First-principles data

CSi7 (space group R3), -0.5% uniaxial strain along [11-20]
functional: DFT-PBEsol
cell parameter a: 8.751 Å
lattice constant c: 5.634 Å
calculated density: 2.790 g/cm³
average nearest-neighbor distance: 2.076 Å
minimum first-shell distance around Si: 1.903 Å
distance from silicon to the furthest atom in its first coordination sphere: 2.355 Å

Mo2SeS3 (space group P3m1), -0.8% biaxial strain in the (0001) plane
functional: rev-vdW-DF2
cell parameter a: 3.174 Å
lattice constant c: 12.54 Å
calculated density: 5.571 g/cm³
average nearest-neighbor distance: 2.427 Å
minimum first-shell distance around Mo: 2.402 Å
distance from molybdenum to the furthest atom in its first coordination sphere: 2.524 Å

tetragonal NaBiHf2O6 (space group I-42m, No. 121)
functional: DFT-PBEsol
cell parameter a: 5.618 Å
lattice constant c: 8.230 Å
calculated density: 8.758 g/cm³
average nearest-neighbor distance: 2.152 Å

HgB2CGe (space group Pmn21)
functional: DFT-PBEsol
cell parameter a: 2.833 Å
length of lattice vector b: 11.27 Å
lattice constant c: 4.546 Å
calculated density: 7.024 g/cm³
average nearest-neighbor distance: 1.937 Å

hexagonal Ni4AlAs3 (space group P-6m2, No. 187), [0001] axis strained uniaxially by -0.5%
functional: DFT-PBEsol
cell parameter a: 3.617 Å
lattice constant c: 9.699 Å
calculated density: 7.353 g/cm³
average nearest-neighbor distance: 2.385 Å
minimum first-shell distance around Ni: 2.358 Å
distance from nickel to the furthest atom in its first coordination sphere: 2.466 Å

orthorhombic Sn2S3Se (space group Pmc21, No. 26)
functional: PBE+D3(BJ)
cell parameter a: 3.710 Å
length of lattice vector b: 6.416 Å
lattice constant c: 11.82 Å
calculated density: 4.870 g/cm³
average nearest-neighbor distance: 2.606 Å
minimum first-shell distance around S: 2.580 Å

monoclinic Zn4S3O (space group Cm, No. 8), (010) in-plane biaxial strain of -2.4%
functional: DFT-PBEsol
cell parameter a: 13.14 Å
length of lattice vector b: 3.755 Å
lattice constant c: 6.140 Å
calculated density: 4.628 g/cm³
average nearest-neighbor distance: 2.136 Å
minimum first-shell distance around O: 1.984 Å

rhombohedral Ge3Si2 (space group R3m, No. 160)
functional: DFT-PBE
cell parameter a: 3.982 Å
lattice constant c: 48.75 Å
calculated density: 4.078 g/cm³
average nearest-neighbor distance: 2.422 Å

PtIr3GeSi3 (space group Pm), +2.4% uniaxial strain along [010]
functional: DFT-PBEsol
cell parameter a: 5.465 Å
length of lattice vector b: 3.536 Å
lattice constant c: 6.102 Å
calculated density: 13.07 g/cm³
average nearest-neighbor distance: 2.419 Å
minimum first-shell distance around Si: 2.392 Å

Rb4GaVF12 (space group P-3m1), +1.5% uniaxial strain along [0001]
functional: DFT-PBEsol
cell parameter a: 5.904 Å
calculated density: 3.674 g/cm³
average nearest-neighbor distance: 2.049 Å
minimum first-shell distance around Rb: 2.689 Å
distance from rubidium to the furthest atom in its first coordination sphere: 2.956 Å
average transverse strain: -0.161 %

AlBN2 (space group P3m1), -3.6% biaxial strain in the (0001) plane
functional: DFT-PBE
cell parameter a: 2.768 Å
lattice constant c: 4.744 Å
calculated density: 3.472 g/cm³
average nearest-neighbor distance: 1.628 Å
minimum first-shell distance around N: 1.523 Å
distance from nitrogen to the furthest atom in its first coordination sphere: 1.898 Å

Sn2GeSiO8 (space group P2/m)
functional: DFT (r2SCAN)
cell parameter a: 4.530 Å
length of lattice vector b: 2.995 Å
lattice constant c: 9.076 Å
calculated density: 6.287 g/cm³
average nearest-neighbor distance: 1.876 Å

TiBiFe2O6 (space group R3)
functional: DFT-PBEsol
cell parameter a: 5.270 Å
lattice constant c: 14.05 Å
calculated density: 6.846 g/cm³
average nearest-neighbor distance: 1.985 Å

B20 CoSi
functional: DFT (r2SCAN)
cell parameter a: 4.384 Å
calculated density: 6.861 g/cm³
average nearest-neighbor distance: 2.294 Å
measured: a = 4.44 Å (FeSi type (B20)), density = 6.58 g/cm³

orthorhombic PbPdS2 (space group Imma, No. 74)
functional: DFT (r2SCAN)
cell parameter a: 6.484 Å
length of lattice vector b: 11.60 Å
lattice constant c: 4.761 Å
calculated density: 7.008 g/cm³
average nearest-neighbor distance: 2.463 Å

monoclinic AlB3N4 (space group C2/m, No. 12)
functional: r2SCAN+D3(BJ)
cell parameter a: 27.03 Å
length of lattice vector b: 2.613 Å
lattice constant c: 4.455 Å
calculated density: 2.448 g/cm³
average nearest-neighbor distance: 1.492 Å
β angle of the conventional unit cell: 95.40 deg